Simulation summary

| Crystal | Theory | Remark | Step-down diffusion barrier via the hopping mechanism, relative to the upper-edge site [eV] | Activation energy for step descent via the exchange mechanism, starting at the upper edge [eV] |
|---|---|---|---|---|
| single Al adatom at an Ni-substituted B-type step of Al(111), with every second edge atom replaced by Ni | DFT-PBEsol | the same calculation in r2SCAN+rVV10 missed its lab check on barriers; a lower route may have been missed; the adatom is metastable, as it's lower once it enters or rearranges the surface; probably depends on the cell's size; the clean slab's structure differs between functionals; the added element's arrangement is assumed | 0.045 | 0.030 |